Computed values

At the rev-vdW-DF2//r²SCAN+rVV10 level, an inhibitor layer of (dimethylamino)trimethylsilane (bound by SiMe3(NMe2) → SiC5H14N* + ½ H2) on bare (100) face of copper (1.01 nm² supercell) (remark: r2SCAN+rVV10 missed its lab check on layers' densities and losses; its electronic state is in doubt; the full layer is unfavourable at 200 °C and 100 Pa) shows a reaction energy per molecule for raising the grafting density from 2 to 3 nm⁻² of 1.28 eV.